Simulation summary

Formula & System & Method & Remark & Result \\
\hline
clean Ru(0001) & reaction CH3O3S* + H2 → MeSO3H + H* at a full inhibitor layer of methanesulfonic acid (bound by MeSO3H → CH3SO3* + ½ H2; 5.7 per nm²), supercell area 1.57 nm², p$_{gas}$ = 10 Pa & transition-state theory on r²SCAN+rVV10 & this method missed its lab check on layers' densities and losses; a higher saddle may lie on the way; the loss may only thin the layer; the reference surface relaxed to a lower form & log10(net TOF / s⁻¹) at 150 °C, without competing reactions -16.4; log10(net TOF / s⁻¹) at 250 °C, without competing reactions -11.6; log10(net TOF / s⁻¹) at 350 °C, without competing reactions -8.3; log10(net TOF / s⁻¹) at 450 °C, without competing reactions -5.9 \\
vacancy-compensated In-doped Pca2₁ HfO$_2$, In on 6.25% of cation sites and vacancies on 1.56% of O sites & fully relaxed, single Hf$_{30}$In$_2$O$_{63}$ SQS & r²SCAN+rVV10 & - & crystal density 10.275 g/cm³; effective polar vibrational mode frequency 309 cm-1 \\
the Σ19 (532)[-111] symmetric tilt grain boundary in fcc Cu & - & PBEsol + Landauer transport & the same calculation in r2SCAN missed its lab check & specific resistance 0.161 fΩ m²; electron reflection coefficient R (mean) 15.5 %; Landauer conductance per unit cross-sectional area 0.9602 ×10¹⁵ S/m² \\
HfO$_2$/SiO$_2$ gate stack on Si(001) & Si atom (bonded to 3 Si at 2.32 to 2.34 Å and 1 As at 2.38 Å; bonded to the added As; 2.0 Å into the Si from the Si/SiO2 interface at the channel's upper face) at a Si dangling bond (backed by two Si and one O) with As in place of the Si (charge 0; 0.5 Å into the Si from the Si/SiO2 interface at the channel's upper face) in a stack & PBEsol ΔSCF on HSE06 geometries & atoms' shifts narrowly missed their lab check; one small model of the interface; the frozen core made Si's shifts 12% too large in test molecules & Si 2p chemical shift relative to the same atom in the absence of the defect 0.25 eV; initial-state contribution to the Si 2p core-level shift relative to the same atom without the defect 0.32 eV; contribution of final-state screening to the silicon 2p XPS shift compared with the same atom without the defect -0.07 eV \\
a free-standing (011) film of 8 cation layers cut from polar orthorhombic (Pca21) ZrO2 & polar axis c, with 1 × (O replaced by NH) on each face per 38 Å² cell, faces named by its polarization as cut & r²SCAN+rVV10 & not checked against measurements & bulk energy difference ΔE, parent phase minus monoclinic (P21/c) phase 34.8 meV per cation \\
interstitial molecular H$_2$ in low-density amorphous InGaZnO$_4$ (ρ = 5.24 g/cm³) & sites beside voids, averaged & HISS + transition-state theory with r²SCAN prefactors & a learned potential made the glass; not checked against measurements & log10 hop frequency per second over the lowest barrier taking H$_2$ to one H bonded to a metal plus a hydroxyl, charge 0, 100 °C 3.3; log10 hop frequency per second over the lowest barrier taking H$_2$ to one H bonded to a metal plus a hydroxyl, charge 0, 250 °C 5.4; log10 hop frequency per second over the lowest barrier taking H$_2$ to one H bonded to a metal plus a hydroxyl, charge 0, 400 °C 6.6 \\
elementary step *Al(N(CH$_3$)$_2$)2Cl → *Al(N(CH$_3$)$_2$)Cl + *N(CH$_3$)$_2$ over the Al–Rh-terminated RhAl (110) facet & - & harmonic transition-state theory on optB88-vdW//rev-vdW-DF2 & the same calculation in rev-vdW-DF2 missed its lab check on barriers & log10 of the rate constant of the forward reaction in s⁻¹ at 200 °C 6.1; log10 of the rate constant of the forward reaction in s⁻¹ at 300 °C 7.4; log10 of the rate constant of the forward reaction in s⁻¹ at 400 °C 8.3; log10 k$_b$ (s⁻¹ per site, unit coverages) at 300 °C 8.8; log10 of the reactive sticking probability at 300 °C 0.0 \\
gaseous CoCp(CNMe) & name: (cyclopentadienyl)(methyl isocyanide)cobalt & ωB97X-D3(BJ) & - & Hirshfeld atomic charge of Co 0.10 e; cyclopentadienyl Hirshfeld charge q(Cp) -0.22 e; Hirshfeld charge on the methyl isocyanide ligand 0.12 e; Hirshfeld spin population ρ$_{spin}$(Co) 1.88; sum of Hirshfeld atomic spin populations over the Cp ligand 0.11; Hirshfeld spin population on the methyl isocyanide ligand 0.01 \\
dissociation of ZrCl$_3$(NH$_2$) into ZrCl$_2$(NH$_2$) and Cl in the gas phase & - & CCSD(T)//ωB97X-D3(BJ) & not checked against measurements & bond dissociation energy at 0 K 4.95 eV \\
the gas-phase reaction GeH3(OtBu) → GeH2(OtBu) + H & - & a collision-limit estimate on ωB97M(2)//PBE0-D3(BJ) & not checked against measurements & upper-bound log10 k(p→∞) at 200 °C, with k in s⁻¹ -21.5; upper-bound log10 k(p→∞) at 300 °C, with k in s⁻¹ -14.8; upper-bound log10 k(p→∞) at 400 °C, with k in s⁻¹ -10.1 \\
gas-phase dissociative ionization e⁻ + SiMe3(OtBu) → SiMe2(OtBu)⁺ + CH3 + 2 e⁻ & - & PBE0-D3(BJ)//ωB97X-D3(BJ) & not checked against measurements & thermodynamic threshold (T = 0 K) 9.57 eV \\
F on O's site in amorphous In2O3 & - & HSE06 & a learned potential made the glass; not checked against measurements; the sites that gave a value needn't be typical & standard deviation across sites of the reaction energy ΔE for V_O (q = 0) + ½F$_2$ → filled vacancy (q = +1) at E$_F$ = E$_{CBM}$ 0.28 eV; standard deviation across sites of the reaction energy ΔE for V_O (q = +2) + ½F$_2$ → filled vacancy (q = +1) at E$_F$ = E$_{CBM}$ 0.50 eV \\